Sr2NiNbO6 (I4/m) | r²SCAN | mean interband contribution to Im ε between 800 and 2500 nm 3.4 | average C_abs/V of a small sphere in water (λ = 700–1350 nm) 6.4 μm² per μm³ | average C_abs/V of a small sphere in water (λ = 400–700 nm) 5.8 μm² per μm³
γ-Ni | r²SCAN | mean interband contribution to Im ε between 800 and 2500 nm 28.7 | average C_abs/V of a small sphere in water (λ = 700–1350 nm) 3.5 μm² per μm³ | average C_abs/V of a small sphere in water (λ = 400–700 nm) 12.8 μm² per μm³
Ir7Pt (Fm-3m, No. 225) | r2SCAN+rVV10 | mean interband contribution to Im ε between 800 and 2500 nm 57.0 | average C_abs/V of a small sphere in water (λ = 700–1350 nm) 1.72 μm² per μm³ | average C_abs/V of a small sphere in water (λ = 400–700 nm) 7.2 μm² per μm³
D03 Ta3W (Fm-3m, No. 225) | r²SCAN | mean interband contribution to Im ε between 800 and 2500 nm 8.4 | average C_abs/V of a small sphere in water (λ = 700–1350 nm) 6.1 μm² per μm³ | average C_abs/V of a small sphere in water (λ = 400–700 nm) 14.7 μm² per μm³
La5Pd5Cu2 (C2/m) | r²SCAN | mean interband contribution to Im ε between 800 and 2500 nm 36.0 | average C_abs/V of a small sphere in water (λ = 700–1350 nm) 6.7 μm² per μm³ | average C_abs/V of a small sphere in water (λ = 400–700 nm) 19.2 μm² per μm³
Hf2CuGa3 (Cm, No. 8) | r²SCAN | mean interband contribution to Im ε between 800 and 2500 nm 31.3 | average C_abs/V of a small sphere in water (λ = 700–1350 nm) 5.7 μm² per μm³ | average C_abs/V of a small sphere in water (λ = 400–700 nm) 11.9 μm² per μm³
Ta7Fe6 (R-3m) | r²SCAN | mean interband contribution to Im ε between 800 and 2500 nm 61.2 | average C_abs/V of a small sphere in water (λ = 700–1350 nm) 3.64 μm² per μm³ | average C_abs/V of a small sphere in water (λ = 400–700 nm) 11.5 μm² per μm³
Pt7Cu5 (Pmm2, No. 25) | r²SCAN | mean interband contribution to Im ε between 800 and 2500 nm 59.9 | average C_abs/V of a small sphere in water (λ = 700–1350 nm) 2.7 μm² per μm³ | average C_abs/V of a small sphere in water (λ = 400–700 nm) 16.3 μm² per μm³
Sc4PSe3 (Cmmm, No. 65) | r²SCAN | mean interband contribution to Im ε between 800 and 2500 nm 14.2 | average C_abs/V of a small sphere in water (λ = 700–1350 nm) 16.2 μm² per μm³ | average C_abs/V of a small sphere in water (λ = 400–700 nm) 19.2 μm² per μm³
Nb6FeAl (Pm-3, No. 200) | r²SCAN | mean interband contribution to Im ε between 800 and 2500 nm 73.8 | average C_abs/V of a small sphere in water (λ = 700–1350 nm) 2.86 μm² per μm³ | average C_abs/V of a small sphere in water (λ = 400–700 nm) 11.8 μm² per μm³
ScAl2B6 (P6/mmm, No. 191) | r²SCAN | mean interband contribution to Im ε between 800 and 2500 nm 14.0 | average C_abs/V of a small sphere in water (λ = 700–1350 nm) 4.6 μm² per μm³ | average C_abs/V of a small sphere in water (λ = 400–700 nm) 19.5 μm² per μm³
Hf4PdCu (P4/mmm, No. 123) | r²SCAN | mean interband contribution to Im ε between 800 and 2500 nm 40.8 | average C_abs/V of a small sphere in water (λ = 700–1350 nm) 5.0 μm² per μm³ | average C_abs/V of a small sphere in water (λ = 400–700 nm) 13.0 μm² per μm³